r²SCAN run on SrHg5P4 (P-3m1) finished: cell volume per atom = 23.6 Å³/atom